DFT results

hydroxylated α-Al2O3(0001), with 15.3 bridging OH per nm², reaction O-H* + Pt(MeCp)Me3 → O-Pt(MeCp)Me2* + CH4 (first ligand exchange), 1.37 nm² cell by r²SCAN+rVV10 -> length of the newly formed Pt–O bond in the product 2.23 angstrom